At the r²SCAN on r²SCAN+rVV10 geometries level, a Cl atom (in Cl2HSi; bonded to Si) of reacted SiHCl3 (split into Cl2HSi (on O and Zn) and Cl (on Ga)) on bare amorphous InGaZnO$_4$ substrate (coverage 0.86 per nm²) (remark: one small patch, and a learned potential made the glass; other products may be lower) shows an initial-state Bader charge of Cl (no core hole) of -0.73 e, a q$_{Bader}$(Cl) with the core hole (hole charge included) of 0.04 e and an adsorbate's uptake of Bader electrons in response to core ionisation (overstates the charge transfer) of 0.14.
According to r²SCAN+rVV10, the etch step (*O)2Si(OH)2 + HF(g) → (*O)2SiF(OH) + H2O(g) (HF replacing OH, with a neighbouring group of the surface as the proton's relay) on α-quartz SiO$_2$(0001) with 9.7 geminal OH groups per nm² (1.44 nm² cell) has a lower bound on ν‡, the imaginary frequency at the saddle point of 245 cm^-1.